Computed values

r2SCAN+U gives NiFeHfO₅ (#59) a cell volume per atom of 10.7 Å3/atom.
r2SCAN gives Y₆CrGe (#12) a maximum local moment m_max of 3.99 μ_B, a volume magnetization μ0M of 0.00 T, a magnitude of the spin polarisation P at the Fermi energy of 0.00 % and a magnetic energy difference ΔE = E_other − EFM (lowest-energy other order) of -81 meV per magnetic atom.
r2SCAN predicts that H2Si2O3 (P321) has an incompressibility of 9 GPa.
r2SCAN predicts that SrIn2ZrN4 (P3m1) has a net magnetic moment μ of 0.00 μB per atom.
r2SCAN+rVV10 predicts that Fr₂Te(001) (#62) has a surface energy γ of 0.24 J m-2.
r2SCAN+rVV10 predicts that GaSb3O6 (P-3) has a net magnetic moment μ of 0.00 μB per atom.
HSE06 gives ordered Mg₀.₅Hg₀.₅Te (#122) a calculated minimum vertical gap between the valence and conduction bands of 1.63 eV and a calculated band-gap energy (incl. SOC) of 1.35 eV.
r2SCAN+rVV10 gives Fr₃RbPt₂BiSb₃(101) (#6) (remark: may be polar) a surface energy γ of 0.35 J m-2.
r2SCAN predicts that Ti2AuGa (I4/mmm) has a ΔHf of -0.52 eV per atom.
HSE06 gives K₆MnGa₃O₈(OH)₄F₂ (#1) a calculated E_gap of 1.93 eV.
r2SCAN predicts that Tl2Ge2S5 (C2/c) has a ΔHf of -0.49 eV per atom.
r2SCAN predicts that PaOs (#221) has a cell volume per atom of 20.2 Å3/atom.